Computed values

With HSE06 on r2SCAN geometries, we obtain for an O atom (bonded to 2 Ga and 1 Zn; 3.47 Å from the defect) at an O vacancy (charge 0; the missing O was bonded to 2 In, 1 Ga and 1 Zn; nearest metals Ga at 1.6 Å, In at 1.9 Å, Zn at 2.0 Å, In at 2.3 Å and In at 3.6 Å) in amorphous InGaZnO4 generated with a cooling rate of 270 K/ps (remark: such values missed their lab check; a learned potential made the glass) a nuclear quadrupole coupling constant C_Q of ¹⁷O of 5.45 MHz.